Calculated properties

| Crystal | Symmetry | Case | Method | Remark | Surface energy σ [J/m2] | experiment |
|---|---|---|---|---|---|---|
| GaPdSn(331) surface | F-43m, cubic | - | r2SCAN meta-GGA | - | 0.83 | - |
| Hf2Sc2Si3Zr(201) surface | Cmcm, orthorhombic | - | r2SCAN meta-GGA | - | 1.99 | - |
| MgO | P-6m2 | (11-22) surface | r2SCAN meta-GGA | - | 2.03 | MgO (Fm-3m): mean surface energy = 1 J/m² (298 K, in vacuum) |
| rhombohedral BN(01-18) surface | - | - | r2SCAN+D4 | may be polar | 3.19 | - |
| HfO4S5Y2Zn4(201) surface | P-4m2, tetragonal | - | r2SCAN meta-GGA | may be polar | 0.98 | - |
| CKLaO4(11-20) surface | P-6m2, hexagonal | - | DFT (PBEsol) | - | 0.47 | - |
| F8TeXe(21-34) surface | R-3, rhombohedral | - | r2SCAN+rVV10 | - | 0.09 | - |
| C4N4S3(001) surface | Pbcn, orthorhombic | - | r2SCAN+rVV10 | - | 0.16 | - |
| orthorhombic Ruddlesden–Popper La4Ni3O10(001) surface | Cmce, orthorhombic | - | r2SCAN meta-GGA | - | 1.29 | - |
| AlO2Rb(110) surface | Fd-3m, cubic | - | r2SCAN meta-GGA | - | 1.15 | - |
| HfMn6Sn6 | P6/mmm | (20-21) surface | r2SCAN meta-GGA | - | 1.00 | - |
| KC4 | Pmma | (010) surface, another cut | r2SCAN+rVV10 | - | 0.43 | - |